First-principles data

Na<sub>2</sub>K<sub>2</sub>OI<sub>2</sub> in I4/mmm, sheared by +5.4% between the [100] and [001] axes by DFT (r2SCAN) => average nearest-neighbor distance ⟨d<sub>NN</sub>⟩ 2.599 Å, d<sub>min</sub>(Na–first shell) 2.220 Å, maximum first-shell bond length around sodium 2.220 Å
MoTe<sub>2</sub>, atomically thin sheet by DFT-PBEsol => average nearest-neighbor distance ⟨d<sub>NN</sub>⟩ 2.706 Å, out-of-plane distance between the outermost atoms 3.611 Å, lattice parameter a 3.491 Å, average of the 6 shortest interatomic distances from the Mo site 2.706 Å
Ti<sub>3</sub>SrBa<sub>2</sub>O<sub>9</sub> in Amm2, (001) biaxial strain, ε = -1.6% by DFT-PBEsol (remark: doubtful: the cell may not be fully relaxed) => average nearest-neighbor distance ⟨d<sub>NN</sub>⟩ 2.062 Å, d<sub>min</sub>(Ti–first shell) 1.872 Å, maximum first-shell bond length around titanium 2.104 Å
Zr<sub>2</sub>SnCGe<sub>2</sub> in I-4m2, -4.5% (001) biaxial strain, out-of-plane dimension fixed by DFT (r2SCAN) => average nearest-neighbor distance ⟨d<sub>NN</sub>⟩ 2.335 Å, d<sub>min</sub>(Ge–first shell) 2.529 Å, maximum first-shell bond length around germanium 2.632 Å